hexagonal Fe$_{2}$SeTe (11$\bar{2}$0) surface (P$\bar{6}$m2, hexagonal), 3.9 Å slab by PW91 → magnetic moment 1.09 μB per atom